[rev-vdW-DF2] transition state of oxygen in-diffusion at the (111) surface of copper, O coverage 5.9 nm⁻² (3 per cell), least strongly bound atom between its lowest-energy surface and subsurface (depth ≤ 2.15 Å) sites, others stay on the surface (remark: the saddle leads to a state with another adatom moved): distance from the oxygen atom to its nearest copper neighbor = 1.94 angstrom